Crystal & Symmetry & Theory & Bulk modulus [GPa] \\
\hline
Ca8Ga2Si & C2/m & MACE-MPA-0 (machine-learned potential) & 26 \\